Computed values

| formula | space group | theory | resistivity times mean free path along worst axis [×10⁻¹⁶ Ω m²] |
|---|---|---|---|
| Al₉Ir₃Sc₂ | Cmcm, #63 | r²SCAN | 37.6 |